Crystal & Space group & Case & Theory & Remark & Result \\
\hline
Si & Fd-3m & recoiling Si atom, bonded to 4 Si, 144-atom cell at 0 K, kicked along [-1 -0.48 0.9], 16° from pointing at a bonded neighbour, on a line that passes 0.7 Å from the Si atom 2.3 Å ahead, one trajectory after a recoil of 14.3 eV & r²SCAN molecular dynamics & - & time of maximum potential energy 91.2 fs; distance between the recoiling atom and its original site at the time of maximum PE 1.73 angstrom; shortest Si-Si interatomic distance in the supercell during the trajectory 1.66 angstrom \\
GaAl7N8 & Cm & As on N's site, an ordered alloy, on the 2a site with 3 Al + 1 Ga neighbours at a mean 1.91 Å, with the pure elements as reservoirs & rev-vdW-DF2 with HSE06 band edges & not checked against measurements & formation energy with the Fermi level at midgap 5.49 eV; favoured charge state with the Fermi energy at the middle of the band gap 0.00 e \\
the gas-phase dissociation VCl3(OEt) → VCl3 + OEt & - & - & B2GP-PLYP-D3(BJ)//ωB97X-D3(BJ) & not checked against measurements; a structure keeps a stray imaginary mode & bond dissociation energy at 0 K 3.65 eV \\
Ge vacancy near the interface of SiO2 on relaxed Si0.75Ge0.25(001) & - & 7.9 Å from interface 1 on the Si0.75Ge0.25 side, at a site with 1 Ge and 3 Si nearest neighbours & TASK & one site in one model; not converged with the cell's size; the same calculation in HSE06 missed its lab check & disproportionation energy U_eff for 2 D^q → D^(q+1) + D^(q−1), q = -1 0.46 eV; disproportionation energy U_eff for 2 D^q → D^(q+1) + D^(q−1), q = -2 0.77 eV \\